Calculated properties

Within HSE06@PBE, the (100) facet of Ga2AlAs3 in Imm2 (4.0 Å thick film) is found to have a VBM depth below vacuum of 5.8 eV.
The (11-20) facet of Zn5S2Se2Te in R3m (8.1 Å thick film) was studied in DFT (PBE), where its VBM depth below vacuum equals 5.5 eV.